Computed values

Crystal & Symmetry & Functional & Tl 6s partial density of states at the Fermi level per eV per Tl atom & Tl 6p partial density of states at the Fermi level per eV per Tl atom & Mn 3d partial density of states at the Fermi level per eV per Mn atom & Pu 6d partial density of states at the Fermi level per eV per Pu atom & Pu 5f partial density of states at the Fermi level per eV per Pu atom & Se 4p partial density of states at the Fermi level per eV per Se atom \\
\hline
PuMn$_2$Tl$_3$Se$_6$ & C2/m & r²SCAN+rVV10 & 0.055 & 0.052 & 0.29 & 0.082 & 0.90 & 0.33 \\